We ran r2SCAN on calcium thioaluminate [Fddd, orthorhombic] (at 600 K) and found that its median group velocity of heat-carrying phonons along the direction of highest thermal conductivity is 2.4 km/s and its median relaxation time τ of the heat carriers in the direction of maximum thermal conductivity is 2.8 ps.
We ran r2SCAN on CoMn2Ti2S8 [C2/m] (at 300 K) and found that its median v_g of heat-carrying phonons along the direction of lowest κ is 2.1 km/s and its median τ_ph (heat carriers, lowest-κ direction) is 6.7 ps.
When platinum(IV) selenide [R-3m, rhombohedral] (at 600 K) is calculated with r2SCAN+rVV10, the median v_g of heat-carrying phonons along the direction of lowest κ is 1.1 km/s and the median τ_ph (heat carriers, lowest-κ direction) is 44 ps.
When niobium oxide tribromide [P-42₁m, tetragonal] (at 300 K) is calculated with r2SCAN+rVV10, the median group velocity of heat-carrying phonons along the direction of highest thermal conductivity is 4.4 km/s and the median relaxation time τ of the heat carriers in the direction of maximum thermal conductivity is 1.5 ps.
When BaAu₂P₄ [Fddd, orthorhombic] (at 600 K) is calculated with r2SCAN, the median v_g of heat-carrying phonons along the direction of lowest κ is 1.2 km/s and the median τ_ph (heat carriers, lowest-κ direction) is 9.1 ps.
When KZnCrF6 [P-31c] (at 300 K) is calculated with r2SCAN+U, the median v_g of heat-carrying phonons along the direction of lowest κ is 1.3 km/s and the median τ_ph (heat carriers, lowest-κ direction) is 5.7 ps.
When YbOCl [R-3m] (at 600 K) is calculated with r2SCAN+rVV10, the median v_g of heat-carrying phonons along the direction of lowest κ is 1.5 km/s and the median τ_ph (heat carriers, lowest-κ direction) is 64 ps.
We ran r2SCAN+rVV10 on BiScS₃ [P2₁/m, monoclinic] (at 600 K) and found that its median v_g of heat-carrying phonons along the direction of lowest κ is 1.2 km/s and its median τ_ph (heat carriers, lowest-κ direction) is 9.3 ps.